Calculated properties

Cd2SeTe [I-42d] by hybrid DFT (HSE06) -> computed widest gap near the Fermi level 1.417 eV, computed gap between filled and empty levels 1.417 eV
Nb3Mo2 [I4/mmm], Ti substituting for Mo, 1 in 10 by DFT (r2SCAN) -> density of states within about 0.4 eV of the Fermi level 0.903 states/eV per atom